Simulation summary

revPBE predicts that TiTaRu2 [Fm-3m] has a lowest optical phonon at the zone centre (negative if imaginary) of 160.4 cm⁻¹.
SevenNet-0 (machine-learned potential) gives AlCoMnZr [F-43m, no. 216] a lowest optical phonon at the zone centre (negative if imaginary) of 129.0 cm⁻¹.
PBE+D3(BJ) gives aluminum chloride [C2/m, no. 12] (uniaxially strained by -0.5% along [010]) a lowest optical phonon at the zone centre (negative if imaginary) of 114.1 cm⁻¹, a mean electronic relative permittivity of 3.112 and a long-wavelength refractive index (mean over directions) of 1.764. In experiments on unstrained AlCl3 (C2/m), the refractive index is 1.56 (at 589 nm).
DFT-PBE gives B3 silver bromide (under biaxial strain of +1.5% in the (001) plane, other dimensions fixed) a lowest optical phonon at the zone centre (negative if imaginary) of 86.70 cm⁻¹.
MEAM (force field) predicts that NiCo$_3$Fe$_4$ [Cmmm, no. 65] has a lowest optical phonon at the zone centre (negative if imaginary) of 121.2 cm⁻¹.
MACE-MPA-0 (machine-learned potential) gives Hf2ZrNbO8 [Pmm2] a lowest optical phonon at the zone centre (negative if imaginary) of -57.16 cm⁻¹.
DFT-r2SCAN gives a 2D form of Bi2SSeTe (ε_biax = -1.5% in plane) a lowest optical phonon at the zone centre (negative if imaginary) of 40.91 cm⁻¹.
DFT-PBEsol predicts that a two-dimensional crystal of PtZrS$_4$ has a lowest optical phonon at the zone centre (negative if imaginary) of -130.4 cm⁻¹.